Task: estimate the HSE result for Fe8Ti3O18 (space group C2/m).
Answer: magnetic moment 0.00 μB/atom

Task: estimate the r2SCAN+rVV10 result for MgAl2SiN4 (space group Pmn21).
Answer: magnetic moment 0.00 μB/atom

Task: estimate the GGA-PBEsol result for VPdZn6 (space group P4/mmm).
Answer: magnetic moment 0.00 μB/atom

Q: What does r2SCAN+rVV10 give for Y3CuAs2O2 (space group R3m)?
A: The magnetic moment is 0.00 μB/atom.

Task: estimate the r2SCAN+rVV10 result for InSn2Sb (space group I-42d).
Answer: magnetic moment 0.00 μB/atom

Task: estimate the r²SCAN result for Nb3NiSi2 (space group Pmc21).
Answer: magnetic moment 0.00 μB/atom

Task: estimate the r²SCAN result for Sr3Fe2B4C4AsP (space group Pcca).
Answer: magnetic moment 0.00 μB/atom

Q: What does LAK give for Cs3Na2SiP3 (space group Cmce)?
A: The magnetic moment is 0.00 μB/atom.

Task: estimate the r²SCAN result for Fe3Sn7 (space group Im-3m).
Answer: magnetic moment 0.00 μB/atom

Q: What does r2SCAN+U give for BeNiAlO4 (space group Pnma)?
A: The magnetic moment is 0.14 μB/atom.

Task: estimate the SCAN result for MnTiO4 (space group I41md).
Answer: magnetic moment 0.00 μB/atom

Task: estimate the r²SCAN result for chalcopyrite MgSiN2 (space group I-42d).
Answer: magnetic moment 0.00 μB/atom